- monoclinic HfO2, (N_O–Nb_Hf) defect complex, charge -1, spin 1/2, on the O site with 4 Hf at a mean 2.20 Å, about C1 symmetry, nucleus: Hf with 7 O at 2.05 to 2.25 Å, 3.44 Å from the atom with the most spin: r²SCAN on HSE06 geometries (remark: hardly checked against measurements for such a metal; the isotropic part lacks core polarization) isotropic hyperfine coupling constant of ¹⁷⁷Hf 14.4 MHz, axial part (A∥ − A_iso)/2 of the ¹⁷⁷Hf hyperfine tensor -0.32 MHz
- HfZrO4 in Pc, no. 7, (C_O–C_O) defect complex, polar orthorhombic phase, Hf and Zr in alternate (001) planes, charge +1, spin 1/2, on the O site with 2 Hf and 2 Zr at a mean 2.19 Å and the O site with 2 Hf and 2 Zr at a mean 2.19 Å, about C1 symmetry, nucleus: Hf with 7 O at 2.05 to 2.26 Å, 4.72 Å from the atom with the most spin: DD-PBE0 on HSE06 geometries (remark: hardly checked against measurements for such a metal; this charge is never the stable one; the isotropic part lacks core polarization) isotropic hyperfine coupling constant of ¹⁷⁷Hf 10.5 MHz, axial part (A∥ − A_iso)/2 of the ¹⁷⁷Hf hyperfine tensor 0.72 MHz